Simulation summary

Task: estimate the HSE06 ΔSCF on r2SCAN+rVV10 geometries result for a surface Hf atom (bonded to 6 O, and to Br of the adsorbate; 3.1 Å below the adsorbate-free surface's top heavy atom) beside intact adsorbed HfBr4 on a-HfO2 functionalized with OH at 6.7 groups/nm² (coverage 0.84 per nm²) (remark: its lab check passed, but had no case like this; one small patch, and a learned potential made the glass; less sure for a transition metal in a compound).
Answer: core-level Hf 4f7/2 binding-energy shift (relative to the substrate's own line) 0.52 eV